Computed values

bare Mo(110), bis(ethylbenzene)molybdenum adsorbed on a full inhibitor layer of (dimethylamino)trimethylsilane (bound by SiMe3(NMe2) → SiC5H14N* + ½ H2; 2.0 per nm²), 1.54 nm² cell
functional: r2SCAN+rVV10
shortest H···H distance between the molecule and an inhibitor: 2.06 Å
height of the precursor Mo atom above the topmost heavy atom of the undisturbed layer: 2.7 Å
net Bader charge of the adsorbed molecule: 0.01 e

Ru (0001), bare, methoxo(methyl)bis(methylcyclopentadienyl)hafnium adsorbed on a full inhibitor layer of (dimethylamino)trimethylsilane (bound by SiMe3(NMe2) → SiC5H14N* + ½ H2; 1.9 per nm²), in-plane cell area 1.57 nm²
functional: r2SCAN+rVV10
shortest H···H distance between the molecule and an inhibitor: 1.99 Å
height of the precursor Hf atom above the topmost heavy atom of the undisturbed layer: 2.7 Å
net Bader charge of the adsorbed molecule: -0.01 e

a-Al2O3 (7.2 OH/nm²), bis(ethylcyclopentadienyl)ruthenium adsorbed on a full inhibitor layer of aniline (bound by aniline + OH* → C6H6N* + H2O; 4.5 per nm²), in-plane cell area 1.11 nm²
functional: r2SCAN+rVV10
remark: one patch of a glass that a learned potential made; the slab has a lower form
shortest H···H distance between the molecule and an inhibitor: 2.28 Å
height of the precursor Ru atom above the topmost heavy atom of the undisturbed layer: 2.8 Å
net Bader charge of the adsorbed molecule: 0.01 e

bare Cu(111), bis(cyclopentadienyl)ruthenium adsorbed on a full inhibitor layer of butylphosphonic acid (bound by BuPO3H2 → PC4H10O3* + ½ H2; 5.4 per nm²), less one molecule per cell,, 1.48 nm² cell
functional: r2SCAN+rVV10
remark: the reference layer relaxed to a lower form
shortest H···H distance between the molecule and an inhibitor: 2.24 Å
height of the precursor Ru atom above the topmost heavy atom of the undisturbed layer: 2.7 Å
net Bader charge of the adsorbed molecule: 0.01 e